Simulation summary

HSE06 on r²SCAN geometries run on extra Mn atom in porous organosilicate glass (SiCOH) with two methyl groups to three Si, defect charge 0, ensemble average over cells (remark: not checked against measurements; the glass is a bond-switching model) finished: migration barrier over 10 Å from the lowest-energy site = 2.09 eV